CrYLaO6 (space group P1, triclinic); r²SCAN; volume 13.7 Å³ per atom
yttrium(III) fluoride (YF3) (space group Pm-3m, cubic); r²SCAN; calculated least direct gap 8.41 eV